Simulation summary

rhombohedral diantimony triselenide / vdW-DF-cx / lowest optical phonon at the zone centre (negative if imaginary) 57.28 cm⁻¹
Br1 Ca2 Cl5 Rb2 (space group Cmmm), at the lattice parameters of Cs2Ca2Cl5Br / PBEsol / lowest optical phonon at the zone centre (negative if imaginary) -39.56 cm⁻¹
SnGe (space group P63mc) / PBE / lowest optical phonon at the zone centre (negative if imaginary) 38.21 cm⁻¹
Cl6 Cu1 Ga1 K2 (space group Fm-3m) / PBEsol / lowest optical phonon at the zone centre (negative if imaginary) -44.99 cm⁻¹
KLaRu2O6 (space group P4/mmm) / SevenNet-l3i5 (machine-learned potential) / lowest optical phonon at the zone centre (negative if imaginary) 41.05 cm⁻¹
S1 Se2 Te1 Zn4 (space group Pmm2) / MACE-MPA-0 (machine-learned potential) / lowest optical phonon at the zone centre (negative if imaginary) 45.15 cm⁻¹
C1 Cu2 O1 Zn6 (space group P4/mmm) / MACE-MPA-0 (machine-learned potential) / lowest optical phonon at the zone centre (negative if imaginary) -166.9 cm⁻¹
titanium(III) nitride, uniaxial ε_[001] = +2%, ε⊥ = 0 / GFN1-xTB (tight binding) / lowest optical phonon at the zone centre (negative if imaginary) 235.4 cm⁻¹